Simulation summary

GFN1-xTB (tight binding) run on 2H-SiC (space group P63mc), started as wurtzite finished: energy relative to the R3m phase = 23.86 meV per atom